Simulation summary

According to DFT (r2SCAN), LiHf2H6 in I4/mmm has a K0 of 85 GPa.

According to DFT (r2SCAN), Hf2BeSi in P21/m has a K0 of 148 GPa.

At the DFT (r2SCAN) level, LiNbO3-type MnSnO3 shows a K0 of 183 GPa. Experimentally, MnSnO3 (perovskite, Pnma) has a bulk modulus of 196 GPa (powder, isothermal, high-pressure phase, extrapolated to zero pressure, K' assumed 4, diamond anvil cell XRD).

According to DFT (PBEsol), Hf4CN3 in R-3m has a K0 of 273 GPa.

According to DFT (r2SCAN), Bi5Ir2O12 in C2/m has a K0 of 120 GPa.

According to r²SCAN+U, CaMn2F6 in P42/mnm has a K0 of 86 GPa.

At the DFT (r2SCAN) level, RbGd2CuTe4 in Cmcm shows a K0 of 37 GPa.

At the DFT (r2SCAN) level, Mg2Co5GeB2 in P4/mbm shows a K0 of 171 GPa.

According to DFT (r2SCAN), Hf3TiC4 in Pm-3m has a K0 of 245 GPa.

At the r²SCAN+rVV10 level, ScTe2 in P-3m1 shows a K0 of 28 GPa.

According to r²SCAN+rVV10, elpasolite Cs2LiYBr6 has a K0 of 22 GPa.

At the r²SCAN+U level, AgFe2Mo3O12 in P-1 shows a K0 of 51 GPa.

At the DFT (r2SCAN) level, NbNiSi in Pnma shows a K0 of 222 GPa.

According to DFT (r2SCAN), Li3Ca2Ni3N3 in P2/m has a K0 of 77 GPa.

According to DFT (r2SCAN), FeRh3 in P63/mmc has a K0 of 243 GPa.

According to DFT (r2SCAN), BaPtSi in P213 has a K0 of 81 GPa.

According to DFT (r2SCAN), Tl6TeO12 in R-3 has a K0 of 137 GPa.

At the DFT (r2SCAN) level, Hf3Cu4 in I4/mmm shows a K0 of 141 GPa.

According to DFT (r2SCAN), laurite (RuS2) has a K0 of 183 GPa.

According to r²SCAN+U, Mn2GaO2(BO3) in Pbam has a K0 of 170 GPa.

At the DFT (r2SCAN) level, Na2AlBO4 in I-4 shows a K0 of 112 GPa.

At the DFT (r2SCAN) level, Y3AlO6 in Cmc21 shows a K0 of 152 GPa.

At the DFT (r2SCAN) level, Fe5Co4Ge in R-3m shows a K0 of 207 GPa.

At the DFT (r2SCAN) level, Co2Ga2Ge in P-3m1 shows a K0 of 164 GPa.

At the DFT (r2SCAN) level, Mn5Ge in Cmmm shows a K0 of 72 GPa.

According to DFT (r2SCAN), NaPt3O6 in Cmmm has a K0 of 188 GPa.

At the DFT (r2SCAN) level, Cs5AgO2Te in P4/mmm shows a K0 of 19 GPa.

According to DFT (r2SCAN), Cu2InBS4 in I-42m has a K0 of 95 GPa.

At the r²SCAN+rVV10 level, chalcopyrite CuGaTe2 (spin-restricted) shows a K0 of 58 GPa. In experiments on CuGaTe2 (chalcopyrite, I-42d), the bulk modulus is 44 GPa.

According to DFT (PBEsol), Th5Si6 in Cmmm has a K0 of 108 GPa.

According to DFT (r2SCAN), Ti4Ni2As3 in Amm2 has a K0 of 165 GPa.

At the DFT (r2SCAN) level, Ca3Pd4P4 in Pmmm shows a K0 of 104 GPa.